* amorphous Ga-Zn-O with Ga:Zn = 1:2, O atom (bonded to 4 Zn; 3.72 Å from the defect) at an O vacancy holding one H (charge -1; as H on metal; the missing O was bonded to 1 Ga and 3 Zn; nearest metals Zn at 1.5 Å, Zn at 1.6 Å, Zn at 1.8 Å, Zn at 2.0 Å and Zn at 3.3 Å): LAK on r²SCAN geometries (remark: such values missed their lab check; a learned potential made the glass; metals trap two of the electrons, and in HSE06 such forms are almost never as stable as charge +1) ¹⁷O NMR quadrupolar coupling parameter C_Q -2.32 MHz
* amorphous InGaZnO$_{4}$ with a low mass density of 5.53 g cm⁻³, O atom (bonded to 1 In and 2 Ga; 1.73 Å from the defect) at interstitial H (charge -1; as a hydroxyl; nearest metals Ga at 2.6 Å, Ga at 2.7 Å, Zn at 2.8 Å, In at 2.9 Å and In at 3.0 Å): LAK on r²SCAN geometries (remark: such values missed their lab check; a learned potential made the glass; metals trap two of the electrons, and in HSE06 such forms are almost never as stable as charge +1; includes a lasting rearrangement of the glass) ¹⁷O NMR quadrupolar coupling parameter C_Q -4.16 MHz